According to rev-vdW-DF2//r2SCAN+rVV10, the reaction Cd* + 2 F* + Si(CH3)3(OCH3)(g) → Cd vacancy + CdF(OCH3)(g) + SiF(CH3)3(g) at a top Cd atom (originally bonded to 7 F) on CdF2(111) surface (1.50 nm² surface cell) (remark: r2SCAN+rVV10 missed its lab check on which materials etch) has an overall reaction energy per atom removed of 3.62 eV. According to RPBE//r2SCAN+rVV10, the etch reaction GaF3(s) + CH3SH(g) → GaF2(SCH3)(g) + HF(g) of GaF3(s) (R-3c) (remark: only r2SCAN+rVV10 has a lab check's verdict) has an overall reaction energy per atom removed of 0.86 eV. At the RPBE//r2SCAN+rVV10 level, the reaction Hf* + 4 F* + 2 Hacac(g) → Hf vacancy + HfF2(acac)2(g) + 2 HF(g) at a top Hf atom (originally bonded to 6 F) on HfF4(-111) surface (1.78 nm² surface cell) (remark: r2SCAN+rVV10 missed its lab check on which materials etch) shows an overall reaction energy per atom removed of 1.34 eV. According to RPBE//r2SCAN+rVV10, the reaction Zr* + 4 F* + 2 Zn(C2H5)2(g) → Zr vacancy + ZrF2(C2H5)2(g) + 2 ZnF(C2H5)(g) at a top Zr atom (originally bonded to 6 F) on amorphous-phase ZrF4 (1.39 nm² surface cell) (remark: r2SCAN+rVV10 missed its lab check on which materials etch; one site of one small amorphous model) has an overall reaction energy per atom removed of 3.86 eV. At the HSE06-D3(BJ)//r2SCAN+rVV10 level, the reaction Sc* + 3 F* + Htfac(g) → Sc vacancy + ScF2(tfac)(g) + HF(g) (tfac = trifluoroacetylacetonate) at a top Sc atom (originally bonded to 5 F) on ScF3(100) at its fivefold site (1.62 nm² cell) (remark: r2SCAN+rVV10 missed its lab check on which materials etch; includes a rearrangement of the surface; the vacancy's form may be peculiar to r2SCAN+rVV10) shows an overall reaction energy per atom removed of 4.98 eV. According to HSE06-D3(BJ)//r2SCAN+rVV10, the reaction Zn* + 2 Cl* + 2 pyridine(g) → Zn vacancy + ZnCl2(py)2(g) (py = pyridine) at a top Zn atom (originally bonded to 4 Cl) on ZnCl2(100) (δ polymorph) (1.82 nm² surface cell) (remark: not checked against measurements) has an overall reaction energy per atom removed of 0.53 eV. At the ωB97M-V//r2SCAN+rVV10 level, the reaction Sr* + 2 F* + 2 C2H6(g) → Sr vacancy + Sr(C2H5)2(g) + 2 HF(g) at a top Sr atom (originally bonded to 7 F) on SrF2(111) surface (1.29 nm² surface cell) (remark: r2SCAN+rVV10 missed its lab check on which materials etch) shows an overall reaction energy per atom removed of 12.64 eV. At the ωB97M-V//r2SCAN+rVV10 level, the reaction Y* + 3 F* + 2 SiCl4(g) → YFCl2(g) + 2 SiFCl3(g) at the added Y atom (originally bonded to 6 F) on YF3(010) with a single YF3 unit added (1.66 nm² surface cell) (remark: r2SCAN+rVV10 missed its lab check on which materials etch) shows an overall reaction energy per atom removed of 2.41 eV. At the ωB97M-V//r2SCAN+rVV10 level, the reaction Sn* + 4 F* + 4 iPrOH(g) → Sn vacancy + Sn(OiPr)4(g) + 4 HF(g) at a top Sn atom (originally bonded to 5 O and 1 F) on rutile SnO2(110) fluorinated to a coverage of 9.3 F atoms/nm² (1.29 nm² surface cell) (remark: r2SCAN+rVV10 missed its lab check on which materials etch; sensitive to the slab's thickness) shows an overall reaction energy per atom removed of 6.89 eV. According to rev-vdW-DF2//r2SCAN+rVV10, the reaction Sn* + 4 F* + 4 SiH4(g) → Sn vacancy + SnH4(g) + 4 SiH3F(g) at a top Sn atom (originally bonded to 6 F) on SnF4(001) surface (1.65 nm² surface cell) (remark: r2SCAN+rVV10 missed its lab check on which materials etch) has an overall reaction energy per atom removed of 0.27 eV.